| crystal | case | theory | remark | core-level Ni 2p3/2 binding energy (from the Fermi level, calibrated to one measured line) [eV] | core-level Ni 2p3/2 binding-energy shift (relative to the substrate's own line) [eV] |
|---|---|---|---|---|---|
| bare NiAl(110) | surface Ni atom (bonded to 6 Al and 4 Ni, and to C of the adsorbate; level with the adsorbate-free surface's top heavy atom; one of 2 alike) beside intact adsorbed W(CO)6, coverage 1.08 per nm² | RPBE ΔSCF on r²SCAN+rVV10 geometries | its lab check passed, but had no case like this; at best metastable, as a reacted form is lower | 853.54 | 0.67 |